O vacancy with added N near the amorphous SiO2/amorphous InGaZnO4 interface, 2.2 Å deep in a-InGaZnO4, measured from interface 1
functional: HISS
remark: one site in one model; shallow levels aren't counted; the passivant doesn't stay bonded at the defect; includes a wider rearrangement of the stack; a more oxidized form may be more stable
equilibrium charge state for EF = E_VBM of a-InGaZnO4: 5 e

N replacing O, plus added F, near the interface of an amorphous Al2O3 layer on amorphous InGaZnO4, 0.2 Å deep in a-InGaZnO4, measured from interface 1
functional: DFT-r2SCAN
remark: one site in one model; shallow levels aren't counted; includes a wider rearrangement of the stack; its depth differs with its charge
equilibrium charge state for EF = E_VBM of a-InGaZnO4: 4 e
stable charge state at the CBM of amorphous InGaZnO4: -1 e